Calculated properties

Formula  Symmetry  Method  Result
Ga₄NiCo₂Y  R3̄m, No. 166  DFT-r2SCAN  electrons per atom (filled shells, Y 4d) 2.1; band centre from the Fermi level (filled shells, Y 4d) -2.12 eV; electrons per atom (filled shells, Co 3d) 7.9; band centre from the Fermi level (filled shells, Co 3d) -2.09 eV; electrons per atom (filled shells, Ni 3d) 8.9; band centre from the Fermi level (filled shells, Ni 3d) -2.34 eV
Cs₅I₄F  I4, No. 79  r2SCAN+rVV10  electrons per atom (filled shells, Cs 5p) 6.0; band centre from the valence band top (filled shells, Cs 5p) -7.02 eV; electrons per atom (filled shells, I 5p) 5.7; band centre from the valence band top (filled shells, I 5p) -0.44 eV; electrons per atom (filled shells, F 2p) 5.9; band centre from the valence band top (filled shells, F 2p) -1.69 eV
NpLiRbO₃  Cmcm, No. 63  r2SCAN+U  electrons per atom (filled shells, O 2p) 4.9; band centre from the valence band top (filled shells, O 2p) -3.20 eV
Nb14MoIn  P4/mmm  DFT-r2SCAN  electrons per atom (filled shells, In 5p) 2.3; band centre from the Fermi level (filled shells, In 5p) -2.78 eV
Al₇Ca₆  R3̄m, No. 166  DFT-r2SCAN  electrons per atom (filled shells, Al 3p) 2.6; band centre from the Fermi level (filled shells, Al 3p) -2.43 eV
InRh₂Mg₂  Immm, No. 71  DFT-r2SCAN  electrons per atom (filled shells, Rh 4d) 8.7; band centre from the Fermi level (filled shells, Rh 4d) -1.99 eV; electrons per atom (filled shells, In 5s) 1.3; band centre from the Fermi level (filled shells, In 5s) -6.01 eV; electrons per atom (filled shells, In 5p) 2.5; band centre from the Fermi level (filled shells, In 5p) -3.17 eV
HfTi2Pd4As4  Pm  DFT-r2SCAN  electrons per atom (filled shells, Hf 5d) 3.0; band centre from the Fermi level (filled shells, Hf 5d) -3.27 eV; electrons per atom (filled shells, Ti 3d) 2.9; band centre from the Fermi level (filled shells, Ti 3d) -2.20 eV; electrons per atom (filled shells, Pd 4d) 9.2; band centre from the Fermi level (filled shells, Pd 4d) -3.80 eV
CrScZnO₄  Imma, No. 74  r2SCAN+U  electrons per atom (filled shells, Zn 3d) 9.9; band centre from the valence band top (filled shells, Zn 3d) -5.00 eV; electrons per atom (filled shells, Sc 3d) 1.2; band centre from the valence band top (filled shells, Sc 3d) -3.53 eV; electrons per atom (filled shells, Cr 3d) 4.1; band centre from the valence band top (filled shells, Cr 3d) -2.04 eV
LaTeF  P63/mmc  DFT-r2SCAN  electrons per atom (filled shells, La 5d) 1.5; band centre from the valence band top (filled shells, La 5d) -3.45 eV; electrons per atom (filled shells, La 4f) 0.2; band centre from the valence band top (filled shells, La 4f) -2.52 eV; electrons per atom (filled shells, Te 5s) 1.7; band centre from the valence band top (filled shells, Te 5s) -10.13 eV
Sn₂MnTlCl₈  P1̄, No. 2  r2SCAN+U+rVV10  electrons per atom (filled shells, Tl 6s) 2.0; band centre from the valence band top (filled shells, Tl 6s) -3.17 eV; electrons per atom (filled shells, Tl 6p) 0.7; electrons per atom (filled shells, Mn 3d) 5.1; band centre from the valence band top (filled shells, Mn 3d) -3.90 eV; electrons per atom (filled shells, Sn 5s) 1.9
Sn₄Pd₂Rh  R3̄m, No. 166  DFT-r2SCAN  electrons per atom (filled shells, Rh 4d) 8.5; band centre from the Fermi level (filled shells, Rh 4d) -2.36 eV; electrons per atom (filled shells, Pd 4d) 9.3; band centre from the Fermi level (filled shells, Pd 4d) -3.64 eV; electrons per atom (filled shells, Sn 5s) 1.5; band centre from the Fermi level (filled shells, Sn 5s) -7.37 eV
C13H14FNO7S  P21  r2SCAN+rVV10  electrons per atom (filled shells, C 2p) 2.7; band centre from the valence band top (filled shells, C 2p) -4.82 eV; electrons per atom (filled shells, H 1s) 0.5; band centre from the valence band top (filled shells, H 1s) -6.53 eV; electrons per atom (filled shells, O 2p) 4.8; band centre from the valence band top (filled shells, O 2p) -3.83 eV
NbZrSrBaO₆  F4̄3m, No. 216  DFT-r2SCAN  electrons per atom (filled shells, Ba 5p) 5.9; band centre from the Fermi level (filled shells, Ba 5p) -14.21 eV; electrons per atom (filled shells, Zr 4d) 2.0; band centre from the Fermi level (filled shells, Zr 4d) -6.02 eV; electrons per atom (filled shells, Nb 4d) 2.8; band centre from the Fermi level (filled shells, Nb 4d) -6.03 eV
GaRhTi  P6̄2m, No. 189  DFT-r2SCAN  electrons per atom (filled shells, Ga 4p) 2.4; band centre from the Fermi level (filled shells, Ga 4p) -3.23 eV
MgV8(PO4)12  P1  r2SCAN+U  electrons per atom (filled shells, V 3d) 2.9; band centre from the valence band top (filled shells, V 3d) -4.23 eV; electrons per atom (filled shells, P 3p) 1.0; band centre from the valence band top (filled shells, P 3p) -6.25 eV; electrons per atom (filled shells, O 2p) 5.0; band centre from the valence band top (filled shells, O 2p) -4.03 eV
Al₅La₄Sr  P4/mmm, No. 123  DFT-r2SCAN  electrons per atom (filled shells, La 5d) 2.3; band centre from the Fermi level (filled shells, La 5d) -1.91 eV; electrons per atom (filled shells, La 4f) 0.2; band centre from the Fermi level (filled shells, La 4f) -1.00 eV; electrons per atom (filled shells, Al 3p) 2.0; band centre from the Fermi level (filled shells, Al 3p) -1.42 eV
RbKTe  Pnma  r2SCAN+rVV10  electrons per atom (filled shells, Rb 4p) 6.0; band centre from the valence band top (filled shells, Rb 4p) -11.05 eV; electrons per atom (filled shells, K 3p) 6.0; band centre from the valence band top (filled shells, K 3p) -13.55 eV; electrons per atom (filled shells, Te 5s) 1.8; band centre from the valence band top (filled shells, Te 5s) -8.82 eV
La2Pd6SnB  R-3m  DFT-r2SCAN  electrons per atom (filled shells, La 5d) 1.9; band centre from the Fermi level (filled shells, La 5d) -2.68 eV; electrons per atom (filled shells, La 4f) 0.2; band centre from the Fermi level (filled shells, La 4f) -2.40 eV; electrons per atom (filled shells, Pd 4d) 9.2; band centre from the Fermi level (filled shells, Pd 4d) -3.30 eV
Ga₂CaTeO₆  C2/c, No. 15  DFT-r2SCAN  electrons per atom (filled shells, Te 5p) 1.8; band centre from the valence band top (filled shells, Te 5p) -4.59 eV; electrons per atom (filled shells, O 2p) 5.0; band centre from the valence band top (filled shells, O 2p) -2.57 eV
Zn₃Mg₂Ba  Cmcm, No. 63  DFT-r2SCAN  electrons per atom (filled shells, Ba 5p) 6.0; band centre from the Fermi level (filled shells, Ba 5p) -14.00 eV; electrons per atom (filled shells, Zn 3d) 10; band centre from the Fermi level (filled shells, Zn 3d) -7.35 eV
CsBa2Al2F11  I4/mmm  DFT-r2SCAN  electrons per atom (filled shells, Cs 5p) 6.0; band centre from the valence band top (filled shells, Cs 5p) -3.66 eV; electrons per atom (filled shells, Ba 5p) 5.9; band centre from the valence band top (filled shells, Ba 5p) -8.38 eV; electrons per atom (filled shells, Al 3p) 0.5; band centre from the valence band top (filled shells, Al 3p) -2.82 eV
La3Ni2P2N3  I4/mmm  DFT-r2SCAN  electrons per atom (filled shells, La 5d) 1.6; band centre from the Fermi level (filled shells, La 5d) -2.97 eV; electrons per atom (filled shells, La 4f) 0.2; band centre from the Fermi level (filled shells, La 4f) -2.32 eV; electrons per atom (filled shells, Ni 3d) 8.9; band centre from the Fermi level (filled shells, Ni 3d) -2.53 eV
KNpO₅C  P6₃/mmc, No. 194  r2SCAN+U  electrons per atom (filled shells, K 3p) 6.0; band centre from the valence band top (filled shells, K 3p) -12.79 eV; electrons per atom (filled shells, Np 6d) 1.5; band centre from the valence band top (filled shells, Np 6d) -4.23 eV; electrons per atom (filled shells, Np 5f) 3.9; band centre from the valence band top (filled shells, Np 5f) -1.25 eV
K8HBr3Cl4  R-3m  r2SCAN+rVV10  electrons per atom (filled shells, K 3p) 6.0; band centre from the valence band top (filled shells, K 3p) -12.92 eV; electrons per atom (filled shells, H 1s) 1.6; band centre from the valence band top (filled shells, H 1s) -0.03 eV; electrons per atom (filled shells, Br 4p) 5.8; band centre from the valence band top (filled shells, Br 4p) -2.08 eV
C₁₂H₁₂Ag₂CoN₈  P4̄2₁c, No. 114  r2SCAN+rVV10  electrons per atom (filled shells, N 2p) 3.7; band centre from the valence band top (filled shells, N 2p) -5.06 eV; electrons per atom (filled shells, H 1s) 0.7; band centre from the valence band top (filled shells, H 1s) -7.12 eV
Ga₄Pt₃Ca₂Ge  P4̄m2, No. 115  DFT-r2SCAN  electrons per atom (filled shells, Pt 5d) 9.1; band centre from the Fermi level (filled shells, Pt 5d) -3.61 eV; electrons per atom (filled shells, Ga 4s) 1.2; band centre from the Fermi level (filled shells, Ga 4s) -6.81 eV; electrons per atom (filled shells, Ga 4p) 2.3; band centre from the Fermi level (filled shells, Ga 4p) -3.62 eV
CrCuBaTe₃  Cmcm, No. 63  r2SCAN+rVV10  electrons per atom (filled shells, Te 5s) 1.8; band centre from the Fermi level (filled shells, Te 5s) -11.20 eV; electrons per atom (filled shells, Te 5p) 4.9; band centre from the Fermi level (filled shells, Te 5p) -2.82 eV
RuAgSb6  C2/m  r2SCAN+rVV10  electrons per atom (filled shells, Ru 4d) 7.6; band centre from the Fermi level (filled shells, Ru 4d) -2.48 eV; electrons per atom (filled shells, Ag 4d) 9.7; band centre from the Fermi level (filled shells, Ag 4d) -5.77 eV; electrons per atom (filled shells, Sb 5s) 1.7; band centre from the Fermi level (filled shells, Sb 5s) -9.53 eV
MnZnLi₄O₆  C2, No. 5  r2SCAN+U  electrons per atom (filled shells, Zn 3d) 9.7; band centre from the valence band top (filled shells, Zn 3d) -5.84 eV; electrons per atom (filled shells, Mn 3d) 4.8; band centre from the valence band top (filled shells, Mn 3d) -3.31 eV; electrons per atom (filled shells, O 2p) 5.1; band centre from the valence band top (filled shells, O 2p) -2.15 eV
Y3Ni5Al19  Cmcm  DFT-r2SCAN  electrons per atom (filled shells, Y 4d) 2.5; band centre from the Fermi level (filled shells, Y 4d) -2.51 eV; electrons per atom (filled shells, Ni 3d) 8.9; band centre from the Fermi level (filled shells, Ni 3d) -2.83 eV; electrons per atom (filled shells, Al 3p) 2.2; band centre from the Fermi level (filled shells, Al 3p) -3.93 eV
NbCu₂AgSe₄  P4̄2m, No. 111  r2SCAN+rVV10  electrons per atom (filled shells, Se 4p) 4.6; band centre from the valence band top (filled shells, Se 4p) -3.18 eV
ZrHfSbP  P3̄m1, No. 164  DFT-r2SCAN  electrons per atom (filled shells, Sb 5p) 3.6; band centre from the Fermi level (filled shells, Sb 5p) -3.02 eV; electrons per atom (filled shells, P 3p) 3.7; band centre from the Fermi level (filled shells, P 3p) -4.29 eV